Simulation summary

We ran HSE on a (001) film of Pd8Al (about 8 Å thick) and found that its DOS within ~0.2 eV of E_F is 0.693 states/eV per atom. We ran r²SCAN on orthorhombic In2S3 [Fddd] and found that its unit cell dimension a is 7.538 Å, its b is 10.77 Å and its cell length c is 22.73 Å. We ran MACE-MPA-0 (machine-learned potential) on a neutral O_i center in monoclinic Mg3Hf2TaN6 [C2/m] (relative to the pure elements, supercell of 36 atoms) and found that its defect formation enthalpy ΔH_f is 0.11 eV. When an ultrathin sheet of rhombohedral SnZnSSe [R3m] (N = 3 layers) is calculated with rSCAN (remark: doubtful), the ionization potential is 5.07 eV. When the (110) surface of ZrPtZn2 [F-43m] (8.9 Å film) is calculated with HSE, the computed band-gap energy is 0.00 eV. We ran HSE on an As_S center in rhombohedral LiLuS2 [R-3m] (1 of 14 replaced) and found that its computed widest DOS gap near the Fermi level E_F is 1.248 eV, its computed occupied-unoccupied gap is 0.775 eV, its total magnetic moment per cell is 1 Bohr magnetons and its largest local spin magnetic moment μ_spin is 0.490 Bohr magnetons. When CsNaPtAs2 [Cmcm] is calculated with GGA-PBEsol, the ΔE_f is -0.47 eV per atom. We ran DFT-LDA on the (110) surface of tetragonal Ti4AuIn3 [P4/mmm] (4.2 Å thick) (remark: doubtful: it includes the strain energy of another functional's geometry) and found that its surface energy is 1.73 J/m2. When the (001) surface of orthorhombic AgAl [Pmmn] (9.4 Å thick) is calculated with TM (remark: doubtful), the DOS within ~0.2 eV of E_F is 0.442 states/eV per atom. When a Se_P center (next to 4 B) in tetragonal InB3P4 [P-4m2] (25% Se substitution) is calculated with GGA-PBEsol, the DOS within ~0.4 eV of E_F is 0.305 states/eV per atom. When the (11-20) surface of hexagonal La2AuZnSi2 [P-6m2] (8.5 Å thick) is calculated with GGA-PBEsol, the DOS within ~0.2 eV of E_F is 0.745 states/eV per atom. When a Cd_Sn center in trigonal Y3RhPd2Sn3 [P31m] (1 of 9 replaced) is calculated with GGA-PBEsol, the DOS within ~0.4 eV of E_F is 0.473 states/eV per atom. When the (101) surface of SrMnSb2 [P4/nmm] (12.2 Å film) is calculated with GGA-PBEsol (remark: not the ground state), the computed band-gap energy is 0.00 eV. We ran r2SCAN+D3(BJ)-ATM on the (110) surface of tetragonal Sc3Rh2Ag [P4/mmm] (6.8 Å thick) and found that its DOS within ~0.2 eV of E_F is 0.645 states/eV per atom. We ran HSE on hexagonal BaPt2Cu3 [P6/mmm] and found that its DOS within ~0.4 eV of E_F is 0.253 states/eV per atom, its isotropic shear modulus μ (Hill approximation) is 41.41 GPa, its E_VRH is 109.0 GPa, its C11 is 131.5 GPa, its C12 is 69.53 GPa and its C13 is 76.42 GPa. When the (100) surface of TiTa5 [P21/m] (10.7 Å film) is calculated with GGA-PBEsol, the DOS within ~0.2 eV of E_F is 1.502 states/eV per atom. We ran GGA-PBEsol on a neutral V_Al center in rhombohedral Hf2Cr3Al [R-3m] (relative to the pure elements, supercell of 24 atoms) and found that its defect formation enthalpy ΔH_f is 3.63 eV. When the (10-10) surface of rhombohedral CaIr2RhAl4 [R-3m] (6.1 Å thick) is calculated with HSE (remark: doubtful: it includes the strain energy of another functional's geometry), the surface energy is 1.64 J/m2. We ran HSEsol on the (010) surface of monoclinic CaH2PbO2Br2 [Cm] (7.8 Å thick) and found that its computed band-gap energy is 4.34 eV. We ran AM05 on HfSn7B4N4 [Cm] (remark: doubtful: it includes the strain energy of another functional's geometry) and found that its ΔE_f is 0.18 eV per atom. We ran r2SCAN+D3(BJ) on Te substituting for S (site 1 of 2) in 4Hb-TaS2 [P63/mmc] (1 in 24) and found that its DOS within ~0.4 eV of E_F is 0.507 states/eV per atom. We ran r²SCAN on the (10-11) surface of rhombohedral Ba2N [R-3m] (10.1 Å thick) and found that its surface energy is 0.29 J/m2. We ran r²SCAN on a neutral Ta-on-Al antisite (next to 8 Al, 3 Mo and 1 Ta) in TaNbMoAl9 [Cm] (36-atom cell, from the pure elements) and found that its defect formation enthalpy ΔH_f is 1.89 eV. We ran Hartree-Fock on monoclinic B8As3P5 [Cm] (remark: doubtful: it includes the strain energy of another functional's geometry) and found that its BP–BAs mixing energy (P63mc endmembers as reference) is 11.62 meV per atom.